Computed values

Crystal  Method  Mean Bader basin volume (Li) [Å³]  Mean Bader basin volume (Sc) [Å³]  Mean Bader basin volume (P) [Å³]  Mean Bader basin volume (O) [Å³]
monoclinic Li3Sc2(PO4)3  DFT (r2SCAN)  3.4  8.4  2.8  16.7